According to one-shot HSE06 on r2SCAN+rVV10 orbitals and geometries, an unsupported 2-cation-layer ZrO₂ (001) slab cleaved from the tetragonal P42/nmc phase (top and bottom surfaces each with 2 H₂O added per 26 Å², Miller indices of the 3.6 × 3.6 × 5.2 Å cell) (remark: not checked against measurements; it may have no barrier to the lower form; only metastable) has an energy with respect to the bulk monoclinic (P21/c) phase and isolated H₂O at 0 K of 195.1 meV per cation. At the HSE06 on r2SCAN+rVV10 geometries level, a freestanding (010)-oriented nonpolar Pbcn HfO₂ thin film with a thickness of 6 cation layers (top and bottom surfaces each with 1 H₂O added per 25 Å², Miller indices of the 4.9 × 5.7 × 5.2 Å cell) (remark: not checked against measurements; it may have no barrier to the lower form; only metastable) shows an energy with respect to the bulk monoclinic (P21/c) phase and isolated H₂O at 0 K of 235.4 meV per cation.